Calculated properties

When the (0001) surface of ScPt9In4 [P63/mmc] is calculated with the study of adsorption in HSE06 (starting from r2SCAN's structures), the H adsorption energy (HSE06) is -0.74 eV, the S adsorption energy (HSE06) is -1.42 eV and the HSE06 adsorption energy of H relative to that of S is 0.69 eV.